DFT results

Si0.5Ge0.5(100)-(2×1), with one H on each dimer atom, etch step (*Ge)(*GeH)(*Si)SiH + Cl2(g) → (*Ge)(*GeH)SiHCl + *SiCl (Cl2 breaking the Si-Si back bond), at the Si that starts bonded to H at 1.49, Si at 2.36, Ge at 2.40 and Ge at 2.45 Å, whose 2.36 Å bond breaks, 1.22 nm² cell by r2SCAN+rVV10 (remark: not checked against measurements; one random arrangement of the alloy) => energy of reaction (infinitely separated reactants to product) -2.28 eV
reaction RuCp2* → Ru(Cp)* + (Cp)* on Al/Ru-terminated RuAl(110) by RPBE//rev-vdW-DF2 (remark: this method puts whole depositions too far uphill) => reaction energy relative to isolated adsorbed species, without coadsorbate interactions -1.23 eV